## L12-ordered Ni3Co, +1.6% isotropic strain within the (001) plane
r²SCAN results
remark: doubtful: the cells may be in different spin or electronic states, so their differences needn't come from the stated change; without LO-TO splitting
top optical phonon: 306 cm⁻¹

## monoclinic In2Al2N3Sb in Pm, +1.5% isotropic strain within the (100) plane
r²SCAN results
remark: without LO-TO splitting
top optical phonon: 699 cm⁻¹

## CrFe2I6 in C2/m
rVV10 results
remark: without LO-TO splitting
top optical phonon: 223 cm⁻¹

## trigonal Ta3MoSi2C2 in P3m1
GGA-PBEsol results
remark: without LO-TO splitting
top optical phonon: 653 cm⁻¹

## tetragonal KNaCdSe2 in I-4m2
LDA results
remark: without LO-TO splitting
top optical phonon: 259 cm⁻¹

## HfZr3O8 in P2/m
PET-OMat-S (machine-learned potential) results
remark: without LO-TO splitting
top optical phonon: 754 cm⁻¹

## cubic KCaIrH6 in F-43m
r²SCAN results
remark: without LO-TO splitting
top optical phonon: 2053 cm⁻¹

## monoclinic ordered Ta0.5Nb0.5PtPd4 in C2/m, +4.5% uniaxial deformation along [100]
r²SCAN results
remark: without LO-TO splitting
top optical phonon: 206 cm⁻¹

## tetragonal Pt4Au in I4/m
GGA-PBEsol results
remark: without LO-TO splitting
top optical phonon: 170 cm⁻¹

## trigonal CuScSe2 in P3m1
r²SCAN results
remark: without LO-TO splitting
top optical phonon: 330 cm⁻¹

## tetragonal TaW in P4/nmm
GGA-PBEsol results
remark: without LO-TO splitting
top optical phonon: 204 cm⁻¹

## CaNiPN in P4/nmm
MACE-MPA-0 (machine-learned potential) results
remark: without LO-TO splitting
top optical phonon: 918 cm⁻¹

## monoclinic AgZnGaSe3 in Cm
MACE-MPA-0 (machine-learned potential) results
remark: without LO-TO splitting
top optical phonon: 240 cm⁻¹

## hexagonal Mo4InB2P in P-6m2
MACE-MPA-0 (machine-learned potential) results
remark: without LO-TO splitting
top optical phonon: 440 cm⁻¹

## tetragonal Hf2IrPtCu2Al2 in P-4m2
GGA-PBEsol results
remark: without LO-TO splitting
top optical phonon: 286 cm⁻¹

## Ba2SrAg in P4/mmm
PET-MAD-S 1.6 (machine-learned potential) results
remark: without LO-TO splitting
top optical phonon: 88 cm⁻¹

## triclinic In2SnSe5 in P1
GGA-PBEsol results
remark: without LO-TO splitting
top optical phonon: 247 cm⁻¹

## trigonal Sn2GePb9 in P3m1
GGA-PBEsol results
remark: without LO-TO splitting
top optical phonon: 167 cm⁻¹

## hexagonal LaTlSSe in P-6m2
GGA-PBEsol results
remark: without LO-TO splitting
top optical phonon: 244 cm⁻¹

## hexagonal KSrCO3F in P-6m2, -2% isotropic strain within the (0001) plane
GGA-PBEsol results
remark: without LO-TO splitting
top optical phonon: 1443 cm⁻¹

## tetragonal CsRbHgO2 in I4mm
GGA-PBEsol results
remark: without LO-TO splitting
top optical phonon: 614 cm⁻¹

## Ba2HfZrO6 in Fm-3m, -3% biaxial strain in the (001) plane
BEEF-vdW results
remark: without LO-TO splitting
top optical phonon: 853 cm⁻¹

## hexagonal FeS in P6_3/mmc
MACE-MPA-0 (machine-learned potential) results
remark: without LO-TO splitting
top optical phonon: 273 cm⁻¹

## Sr2CdSb2 in Cmc21, -1% uniaxial strain along [001]
r²SCAN results
remark: without LO-TO splitting
top optical phonon: 155 cm⁻¹